{"compound": "Sr2Ga3Si", "space_group": "Fmmm", "system": "Ga migration by the interstitial mechanism, path: the easiest", "method": "r²SCAN on a learned potential's paths", "migration energy ΔEm [eV]": 0.59}
{"compound": "3C-carborundum", "system": "migration of the N_C–V_C pair, q = +1", "method": "DFT-HSE06", "barrier to long-range migration in three dimensions [eV]": 4.04, "highest solute-jump saddle-point energy Esp [eV]": 3.66}
{"compound": "corundum aluminum(III) oxide", "system": "migration of the Sn_Al–V_Al pair, q = -2", "method": "DFT-r2SCAN", "remark": "1 of the search's elastic bands or relaxations gave no result, which could hide a lower path; this method missed its lab check", "migration energy within the (0 0 1) plane [eV]": 2.40}
{"compound": "La2O3", "space_group": "P-3m1", "system": "As migration by the interstitial mechanism, hexagonal, charge +3", "method": "DFT-r2SCAN", "remark": "The lowest form's or the saddle's largest moves, in the smaller cell and then in HSE06, add up to over 0.8 Å, so HSE06's value is less sure; At the saddle that sets its barrier, HSE06 distorts the whole of the smaller supercell about twice as far as r2SCAN does", "migration barrier within the (0 0 1) plane [eV]": 2.27, "3D migration energy Em (upper bound) [eV]": 2.99}
{"compound": "wurtzite beryllium monoxide", "system": "vanadium diffusing interstitially, q = +2, unpaired electrons: 3", "method": "DFT-HSE06", "migration barrier within the (0 0 1) plane [eV]": 1.64}
{"compound": "aluminium nitride", "system": "He diffusing interstitially, q = 0", "method": "DFT-r2SCAN", "remark": "this method missed its lab check", "[0 0 1] migration barrier [eV]": 1.76}
{"compound": "gallium monoarsenide", "system": "Au diffusing interstitially, q = +1", "method": "RPA+ on HSE06's orbitals", "E_mig for diffusion in three dimensions [eV]": 0.22}
{"compound": "aluminium", "system": "vacancy-mediated vanadium diffusion on the Al sublattice", "measured": "Al (phase not stated): activation energy of diffusion 3.14 eV (for V, 751 to 892 K, radiotracer)", "method": "DFT-r2SCAN", "barrier to long-range migration in three dimensions [eV]": 1.81, "highest solute-jump saddle-point energy Esp [eV]": 1.81, "Qd [eV]": 2.52, "formation energy of a vacancy [eV]": 0.79, "solute-vacancy binding energy (positive when binding is favorable) [eV]": 0.08}
{"compound": "polar orthorhombic hafnium(IV) oxide", "system": "Co diffusing interstitially, q = +3", "method": "RPA+ on HSE06's orbitals", "remark": "At the highest saddle the closed shell isn't the lowest electronic state; If the spin changes on the way, to 4 unpaired electrons, the barrier in r2SCAN could be as low as 2.86 eV; If the spin changes on the way, to 4 unpaired electrons, the barrier in HSE06 could be as low as 2.84 eV; If the spin changes on the way, to 2 unpaired electrons, the barrier in r2SCAN in the smaller cell could be as low as 3.11 eV; this method missed its lab check", "[0 0 1] migration barrier [eV]": 3.61}
{"compound": "rhombohedral lithium metatantalate", "system": "Cu diffusing interstitially, q = +2, unpaired electrons: 1", "method": "DFT-HSE06", "remark": "this method missed its lab check", "migration energy within the (0 0 1) plane [eV]": 1.10}
{"compound": "Cu2O", "space_group": "Pn-3m", "system": "Br migration by the interstitial mechanism, cuprite, charge +1", "method": "DFT-r2SCAN", "remark": "The lowest form's or the saddle's largest moves, in the smaller cell and then in HSE06, add up to over 0.8 Å, so HSE06's value is less sure; At the lowest form the closed shell isn't the lowest electronic state; In r2SCAN, at the lowest form, the triplet lies only +0.01 eV from the closed shell before it relaxes, and no path was calculated in it", "barrier to long-range migration in three dimensions [eV]": 0.26}
{"compound": "GeO2", "space_group": "P42/mnm", "system": "B migration by the interstitial mechanism, rutile, charge +3", "method": "DFT-r2SCAN", "[0 0 1] migration barrier [eV]": 1.00, "3D migration energy Em (upper bound) [eV]": 2.57}
{"compound": "wurtzite zinc monoselenide", "system": "Zn vacancy hopping, ion charge: 2, path: the easiest", "method": "HSE06 on a learned potential's paths", "migration energy ΔEm [eV]": 1.25}
{"compound": "monoclinic zirconium(IV) oxide", "system": "As diffusing interstitially, q = +5", "method": "DFT-HSE06", "[1 0 1] migration barrier [eV]": 2.44}
{"compound": "BAs", "system": "He migration by the interstitial mechanism, zinc-blende, charge 0", "method": "CCSD(T) embedded in RPA+", "remark": "The region's orbitals weren't clearly set apart from the rest in both structures, so the two regions may not be alike; this method missed its lab check", "E_mig for diffusion in three dimensions [eV]": 1.29}
{"compound": "bulk 2H-tungsten(IV) sulfide", "system": "Au diffusing interstitially, q = +1", "method": "RPA+ on r²SCAN's orbitals", "remark": "r2SCAN's barrier changed by -0.10 eV from the smaller supercell to the larger, so it may not be converged in the cell's size; this method missed its lab check", "migration energy within the (0 0 1) plane [eV]": 0.26}
{"compound": "calcium pyrovanadate", "space_group": "P1̄", "system": "Ca vacancy hopping, ion charge: 2, path: the easiest", "method": "r²SCAN on a learned potential's paths", "migration energy ΔEm [eV]": 1.27}
{"compound": "Zn2TiO4", "space_group": "P4322", "system": "Zn migration by the interstitial mechanism, charge: 2, path: the easiest", "method": "HSE06 on a learned potential's paths", "migration energy ΔEm [eV]": 0.23}
{"compound": "barium tetragermanate", "space_group": "P321", "system": "Ba vacancy hopping, ion charge: 2, path: the easiest", "method": "r²SCAN on a learned potential's paths", "migration energy ΔEm [eV]": 1.12}
{"compound": "α-quartz silicon(IV) oxide", "system": "Cr diffusing interstitially, q = +2, unpaired electrons: 4", "method": "DFT-HSE06", "remark": "this method missed its lab check", "[0 0 1] migration barrier [eV]": 0.44}
{"compound": "HfSiO4", "system": "Ti migration by the interstitial mechanism, zircon-type, charge +4", "method": "RPA+ on r²SCAN's orbitals", "remark": "r2SCAN's barrier changed by +0.55 eV from the smaller supercell to the larger, so it may not be converged in the cell's size; this method missed its lab check", "[0 0 1] migration barrier [eV]": 1.27}
{"compound": "mercury cadmium oxide HgCd₂O₃", "space_group": "R3̄m", "system": "Cd vacancy hopping, ion charge: 2, path: the easiest", "method": "HSE06 on a learned potential's paths", "migration energy ΔEm [eV]": 0.80}
{"compound": "fluorite-type calcium difluoride", "system": "Co diffusing interstitially, q = +2, unpaired electrons: 3", "method": "DFT-HSE06", "remark": "By the program's test, r2SCAN's top is a crossing of two electronic states, and not a smooth saddle", "barrier to long-range migration in three dimensions [eV]": 2.48}
{"compound": "orthorhombic yttrium(III) fluoride", "system": "H diffusing interstitially, q = -1", "method": "DFT-r2SCAN", "barrier to long-range migration in three dimensions [eV]": 0.44}
{"compound": "zinc monoxide", "system": "P diffusing interstitially, q = +3", "method": "DFT-HSE06", "remark": "In r2SCAN a form with the displaced host atom further from the guest, or the host further rearranged, lies up to 0.3 eV below the lowest compact form; At the lowest form or the saddle a carrier is only weakly bound, and spreads over much of the supercell", "migration barrier within the (0 0 1) plane [eV]": 1.35}
{"compound": "Zn2Ti3O8", "space_group": "P4332", "system": "Zn migration by the interstitial mechanism, charge: 2, path: the easiest", "method": "HSE06 on a learned potential's paths", "migration energy ΔEm [eV]": 2.06}
{"compound": "Y6TeO12", "space_group": "R-3", "system": "Y migration by the vacancy mechanism, charge: 3, path: the easiest", "method": "r²SCAN on a learned potential's paths", "migration energy ΔEm [eV]": 2.83}
{"compound": "LiI", "system": "I migration by the vacancy mechanism, rock-salt, charge +1", "method": "DFT-HSE06", "migration barrier for a nearest-neighbor hop of 4.26 Å [eV]": 0.56}
{"compound": "rock-salt strontium monosulfide", "system": "Sr vacancy hopping, q = -2", "method": "DFT-HSE06", "remark": "not checked against measurements", "migration barrier for a nearest-neighbor hop of 4.27 Å [eV]": 1.84}
{"compound": "diamond-cubic carbon", "system": "Au diffusing interstitially, q = -1", "method": "DFT-HSE06", "E_mig for diffusion in three dimensions [eV]": 7.48}
{"compound": "Si", "system": "As migration by the vacancy mechanism, diamond-cubic, on Si's site, paired with a vacancy of Si, charge 0, unpaired electrons: 1", "method": "RPA+ on HSE06's orbitals", "remark": "The program warned of gap_may_close and lost_moment; this method missed its lab check", "E_mig for diffusion in three dimensions [eV]": 1.09}
{"compound": "rhombohedral yttrium oxide fluoride", "system": "F vacancy hopping, q = +1", "method": "DFT-r2SCAN", "remark": "not checked against measurements", "migration barrier for a nearest-neighbor hop of 2.58 Å [eV]": 0.13}